Calculated properties

N DB with three Ga back bonds near the HfO₂/(0001) GaN interface, 1.1 Å into the GaN from interface 2, the N face, (000-1), of GaN against HfO2, total charge 0, reaction: N• + H2 → N-H + H | DFT-r2SCAN (remark: one path at one site in one model; the start is hardly a minimum; the released atom ends up bonded, not free; not checked against measurements) | EIS − E(DB⁰) − E(H₂, gas) 0.69 eV
In-doped wurtzite GaN with In on 16.7% of cation sites, fully relaxed, single Ga₄₀In₈N₄₈ SQS | DFT-PBEsol (remark: not checked against measurements) | a lattice parameter 3.241 Å | c 5.271 Å
beta-trisilicon tetranitride (P6₃/m), Ti_Si–Va_N, charge 0, spin 1/2, on the N site with 3 Si at a mean 1.73 Å, about Cs symmetry, nucleus: Si with 4 N at 1.70 to 1.75 Å, 2.96 Å from the atom with the most spin, mean of 2 alike | DFT-HSE06 (remark: the isotropic part lacks core polarization) | ²⁹Si HFC Axx (principal value of smallest magnitude) -13.6 MHz | median-magnitude eigenvalue of A(²⁹Si) -14.1 MHz | largest-magnitude principal component of A(²⁹Si) -16.5 MHz
Cl-covered Si(100)-p(2×1) with all dimers doubly occupied (one Cl per dimer Si), O atom (in C3H6O; bonded to C, and to Si of the surface) of reacted acetone (inserted into a surface Si-Si bond), coverage = 0.85/nm2 | r²SCAN ΔSCF on r²SCAN+rVV10 geometries (remark: other products may be lower) | O 1s core ionization energy (relative to the vacuum level of the surface with no adsorbate, calibrated using one experimental peak) 537.11 eV
In-Ga-Zn oxide (amorphous, 1:2:1 metal atomic ratio), O atom (bonded to 2 Ga and 1 Zn; 3.85 Å from the defect) at interstitial H (charge -1; as H on metal; nearest metals Zn at 1.5 Å, Ga at 2.1 Å, In at 3.3 Å, Zn at 3.4 Å and Ga at 3.5 Å) | DFT-r2SCAN (remark: not checked against measurements; a learned potential made the glass; usually not the lowest form at this charge; includes a lasting rearrangement of the glass; without the cell's charged background, about 0.2 eV higher per unit of positive charge; with the core hole its sign may differ) | initial-state contribution to the O 1s binding energy shift from the average over O atoms in the defect-free film 0.74 eV | initial-state contribution to the O 1s binding energy shift, referenced to the same atom with no defect present 0.25 eV
In-Ga-Zn oxide (amorphous, 3:1:2 metal atomic ratio), Zn atom (neighbours O at 1.86, 1.91 and 1.97 Å; nearest metal Zn at 2.72 Å; 2.33 Å from the defect) at an O vacancy (charge +2; the missing O was bonded to 1 In, 1 Ga and 2 Zn; nearest metals Zn at 2.0 Å, Zn at 2.3 Å, In at 2.6 Å, Ga at 2.6 Å and In at 3.3 Å) | DFT-r2SCAN (remark: not checked against measurements; a learned potential made the glass; without the cell's charged background, about 0.2 eV higher per unit of positive charge; with the core hole its sign may differ) | initial-state contribution to the Zn 1s binding energy shift from the average over Zn atoms in the defect-free film 1.21 eV | initial-state contribution to the Zn 1s binding energy shift, referenced to the same atom with no defect present 0.72 eV
reaction RhCl(PF3)2* + Si* → Rh(PF3)2* + SiCl* on Si-terminated MnP-type RhSi(011) (axes b < a < c) | rev-vdW-DF2 | d(Rh–Cl) at the transition state for the bond being cleaved 2.55 Å | chlorine-silicon distance in the activated complex (bond being formed) 2.71 Å | ν_imag of the transition state (magnitude, slab frozen) 74 1/cm | transition-state net Bader charge of the adsorbate -0.23 e | ZPE(TS) − ZPE(reactant state) -0.01 eV
gas-phase reaction HfCl2(OH)2 → HfCl(OH)2 + Cl | r²SCAN-D4//PBE0-D3(BJ) (remark: not checked against measurements) | BDE at 298 K 510.9 kJ/mol
freestanding rutile-type TiO₂ (P42/mnm) nanosheet with (110) faces and a thickness of 4 cation layers, 2×1 in-plane cell, uptake of 2 HCl per face per 38 Å² | one-shot HSE06 on r²SCAN+rVV10 orbitals and geometries (remark: not checked against measurements; sensitive to the arrangement of H; one-shot gaps come out too wide in this compound; the k-mesh can miss a band edge) | EA (average of both surfaces) 4.29 eV | calculated energy gap (counting any surface states) 3.97 eV
Langmuir–Hinshelwood step SiH₄* + F* → SiH₃* + HF* on the (110) surface of Mo precovered with 10.7 F per nm², surface cell area 1.12 nm² | r²SCAN+rVV10//rev-vdW-DF2 (remark: the same calculation in rev-vdW-DF2 missed its lab check on clean surfaces' barriers; an adsorbed state may be short-lived; the layer rearranges into a higher form than its reference, and a lower one may exist; the layer has a lower arrangement that the search missed; the barrier may be too high, as the path starts above the reactants' lowest state; only an estimate, as no saddle converged) | Ea,rev (from separately adsorbed products) 1.64 eV
the gas-phase reaction Mg(Me-amd)2 + H2O → Mg(OH)(Me-amd) + HMe-amd, Me-amd: N,N'-dimethylacetamidinato | ωB97M-V//PBE0-D3(BJ) (remark: not checked against measurements) | reaction enthalpy at 298 K 47.3 kJ/mol | reaction Gibbs free energy at 298 K and 1 bar 34 kJ/mol | reaction Gibbs free energy at 500 K and 1 bar 22 kJ/mol | reaction Gibbs free energy at 700 K and 1 bar 10 kJ/mol
Co(CO)3(NO) adsorbed on bare RuAl(110), coverage 1.00 per nm², reacted: split into CoC2NO3 (on Al and Ru) and CO (on Ru), 1 Co-C bond opened | rev-vdW-DF2 (remark: the same calculation in r2SCAN+rVV10 missed its lab check; other products may be lower) | ΔE_ads, reactive, from the gas phase (exothermic < 0) -4.25 eV
low-density amorphous InGaZnO₄ (5.24 g/cm³), In atom (bonded to 5 O at 2.07 to 2.25 Å), quenched sample no. 6, free of defects | HSE06 on r²SCAN geometries (remark: such values missed their lab check, which had only other elements; a learned potential made the glass) | indium-115 quadrupolar coupling C_Q -315 MHz
the gas-phase dissociative electron attachment e⁻ + Ti(MeCp)I3 → Ti(MeCp)I2 + I⁻ | ωB97M-V//ωB97X-D3(BJ) (remark: not checked against measurements; far from the other functionals) | 0 K thermochemical threshold energy -1.01 eV
O interstitial in a TiN(001)/monoclinic HfO₂(010)/TiN(001) stack containing 3.7 additional O per nm², 1.7 Å from the outermost atomic plane of the electrode at interface 1, 9.4×10¹³ cm⁻² | DFT-r2SCAN (remark: one site in one model) | Bader electrons gained by the electrode from the defect -1.01 | d_min of the O atom (bond to Ti) 1.94 Å | Q_Bader(O) -1.19 e
La-doped wurtzite AlN with La on 33.3% of cation sites, (0001) film, -1% biaxial strain, one Al₃₂La₁₆N₄₈ SQS, single-domain | DFT-PBEsol (remark: not checked against measurements) | piezoelectric modulus e33 1.11 C m⁻² | piezoelectric modulus e31 -0.89 C m⁻² | piezoelectric modulus e15 -0.89 C m⁻² | piezoelectric stress constant e31,f of a clamped thin film -1.37 C m⁻²